Calculated properties

rhombohedral HfTiNi₂Si₂ (R3m, rhombohedral), -0.5% biaxial strain in the (0001) plane
functional: HSE06 hybrid DFT
calculated lowest direct bandgap: 1.533 eV
hole effective mass mh* harmonically averaged over directions: 0.688 mₑ
strain energy Es: 1.075 meV per atom
mean in-plane stress σ∥ (positive = tensile): -1.777 GPa

trigonal VW₃C₂N₂ (P3m1, trigonal)
functional: r2SCAN meta-GGA
mass density: 13.68 g/cm^3
⟨dNN⟩: 2.142 Å
unit cell dimension a: 2.855 Å
unit-cell edge length c: 11.26 Å
mean distance d_avg of the 6 nearest atoms from the V site: 2.116 Å

Hf2Si6C7Ge (R3m)
functional: r2SCAN meta-GGA
electronic DOS in a window of about ±0.4 eV centered on the Fermi energy: 0.159 states/eV per atom

tetragonal InGa₂AlP₄ (P4̄2m, tetragonal)
functional: r2SCAN meta-GGA
V/N: 21.6 Å3/atom